Calculations on Sn4Se5S3 (Cm, #8) with r2SCAN meta-GGA yield an average electron effective mass of 0.35 m_0.